First-principles data

| compound | space group | case | method | remark | result |
|---|---|---|---|---|---|
| amorphous In-Ga-Zn oxide (In:Ga:Zn = 4:2:3) | - | O atom (bonded to 3 In; 2.91 Å from the defect) at interstitial H (charge -1; as H on metal; nearest metals Zn at 1.8 Å, In at 1.9 Å, Zn at 3.0 Å, Zn at 3.1 Å and In at 3.2 Å) | r2SCAN | such values missed their lab check; a learned potential made the glass; usually not the lowest form at this charge | oxygen-17 quadrupolar coupling C_Q 3.79 MHz; quadrupole asymmetry parameter η 0.42 |
| W(CO)6 on clean W(110) | - | coverage 0.88 per nm², reacted: split into WC5O5 (on W) and CO (on W), 1 W-C bond opened | r2SCAN+rVV10 | this method missed its lab check; other products may be lower | ΔE_ads, reactive, from the gas phase (exothermic < 0) -5.89 eV |
| perovskite SrTiO3 with 1 Mg for Ti and 2 La for Sr in 4 formula units | - | lowest arrangement found, stress-free, space group P1 | r2SCAN+rVV10 | not checked against measurements | ECN of La 9.5; maximum La displacement from the ideal position 0.15 angstrom; average Ti–ligand bond length 1.948 angstrom; minimum bond length around Ti 1.852 angstrom; ECN of Ti 5.8; maximum Ti displacement from the ideal position 0.08 angstrom |
| Wulff shape of monoclinic (P21/c) Hf0.5Zr0.5O2 | - | bare, built from the faces (-101), (-111), (001), (010), (011), (100), (101), (110), (111) | r2SCAN+rVV10 | not checked against measurements | area share of the (011) faces 1 %; area share of the (110) faces 3 %; area share of the (101) faces 0.0 % |
| clean GaN(0001)-2×2 with Ga adatoms | - | gain peak (mostly the Ga-H stretch of GaH bonded to three N) in the infrared difference spectrum (after less before, reacting groups only, field normal to the surface, 20 cm-1 line width) of the step H2(g) → H* + H* (at an adatom and the nearest rest atom (bare Ga and bare Ga)), computational cell 1.0 nm² in area | r2SCAN+rVV10 | not checked against measurements; the product may have lower forms | integrated absorption intensity A gained per cell, as for one IR line of equal height 15 km/mol |
| gas-phase dissociative ionization e⁻ + HNsBu2 → NsBu2 + H⁺ + 2 e⁻ | - | parent molecule: di-sec-butylamine | r2SCAN-D4//ωB97X-D3(BJ) | - | Eth (thermochemical, 0 K) 17.26 eV |
| gaseous CuF(OH) | - | name: fluoro(hydroxo)copper | B2GP-PLYP-D3(BJ)//ωB97X-D3(BJ) | not checked against measurements | IE_v 11.40 eV |
| the aqueous cleavage of the Ge-S bond of Ge(OH)3-SGeH3 (a cluster model of sulfur-passivated germanium) by H2O2 (keeping its O-O bond) | - | 3 further explicit waters, etchant at 1 mol/L, associative path | ωB97M-V/SMD//B3LYP-D4 | this method missed its lab check | contribution of the gas-phase electronic energy to Δ‡G at T = 25 °C -25.8 kJ mol⁻¹; solvation part of ΔG_act (continuum model, T = 25 °C) 75.8 kJ mol⁻¹; ΔZPE‡ at 25 °C -2.7 kJ mol⁻¹; thermal correction to ΔH‡ at 25 °C (ZPE not included) -3.3 kJ mol⁻¹; −TΔS contribution to ΔG‡ at 25 °C 61.3 kJ mol⁻¹ |
| gas-phase reaction MoCl5(NMe3) → MoCl5 + NMe3 | - | - | a collision-limit estimate on ωB97M(2)//PBE0-D3(BJ) | not checked against measurements | upper-limit estimate of log10(k∞ / s⁻¹) at T = 200 °C 7.9; upper-limit estimate of log10(k∞ / s⁻¹) at T = 300 °C 9.7; upper-limit estimate of log10(k∞ / s⁻¹) at T = 400 °C 11.0 |
| SiC | P6_3mc | 4H, compression ∥ [10-10], uniaxial stress condition | r2SCAN | - | bond distance r_Si–C (bond stretched most by the load, compressive strain 0%) 1.882 angstrom; bond distance r_Si–C (bond stretched most by the load, compressive strain 0.8%) 1.880 angstrom; bond distance r_Si–C (bond stretched most by the load, compressive strain 2%) 1.876 angstrom; bond distance r_Si–C (bond stretched most by the load, compressive strain 4%) 1.871 angstrom; bond distance r_Si–C (bond stretched most by the load, compressive strain 6%) 1.865 angstrom; bond distance r_Si–C (bond stretched most by the load, compressive strain 8%) 1.863 angstrom |
| bare RuAl(110) | - | C atom (in C14H17Ru; bonded to H, 2 C and Ru; one of 4 alike) of reacted Ru(EtCp)2 (split into C14H17Ru (on Al and Ru) and H (on Ru)), coverage 1.00 per nm² | PBEsol ΔSCF on r2SCAN+rVV10 geometries | its lab check passed, but had no case like this; other products may be lower | C 1s BE (vs. EF, one-point calibration to experiment) 284.22 eV |
| WSi2 | I4/mmm | C11b structure, uniaxial tension along [001], all other stress components relaxed | r2SCAN | past the first instability in r2SCAN | E_strain at tensile strain ε = 10% 167.0 meV/atom; E_strain at tensile strain ε = 12.5% 239.4 meV/atom; E_strain at tensile strain ε = 15% 315.7 meV/atom; E_strain at tensile strain ε = 17.5% 393.7 meV/atom; E_strain at tensile strain ε = 20% 470.7 meV/atom |
| bare Ru(0001) | - | surface Ru atom (bonded to 9 Ru, and to N of the adsorbate; 0.1 Å above the adsorbate-free surface's top heavy atom; one of 2 alike) beside intact adsorbed Sn(NMe2)4, coverage 0.99 per nm² | r2SCAN on r2SCAN+rVV10 geometries | partly dissociated, with a bond stretched by over 18%; at best metastable, as a reacted form is lower | Bader charge on Ru in the ground state 0.17 e; q_Bader(Ru) with the core hole (hole charge included) -0.13 e |
| CH3NC(CH3)NCH2* fragmentation step giving CH3CNCH3* + CH2N* on a θ-CuAl2(001) slab terminated by Al | - | - | r2SCAN+rVV10//rev-vdW-DF2 | not checked against measurements | reaction energy relative to isolated adsorbed species, without coadsorbate interactions 0.08 eV |
| amorphous porous organosilicate (SiCOH) with a 2:3 molar ratio of methyl groups to silicon (Si27C18O45H54 structural model) | - | one Kr atom, transition state with closest guest–host pair Kr···H at 2.92 Å, in one cell's bottleneck centred 2.56 Å from the nearest atom of the glass without the guest | r2SCAN+rVV10 | the glass is a bond-switching model | harmonic vibrational frequency of the guest's highest mode with the glass atoms frozen 60 cm⁻¹; 2nd highest harmonic frequency of the guest (host atoms fixed) 50 cm⁻¹ |
| amorphous In-Ga-Zn-O (In:Ga:Zn = 1:2:1) | - | O atom (neighbours Ga at 1.85 Å (which has 3 O), Ga at 1.86 Å (4 O), Zn at 1.99 Å (4 O); 2.88 Å from the defect) at an O vacancy (charge +1; the missing O was bonded to 1 In, 2 Ga and 1 Zn; nearest metals Ga at 1.8 Å, In at 2.4 Å, Ga at 2.4 Å, Zn at 2.4 Å and Ga at 3.5 Å) | r2SCAN | not checked against measurements; a learned potential made the glass; this form is never the stable one in HSE06 | one-third of the trace of the ¹⁷O hyperfine tensor -48.6 MHz; smallest-magnitude principal value of the ¹⁷O hyperfine tensor -35.4 MHz; ¹⁷O hyperfine coupling Ayy (intermediate-magnitude principal value) -35.5 MHz; ¹⁷O HFC tensor principal value of greatest magnitude -75.0 MHz |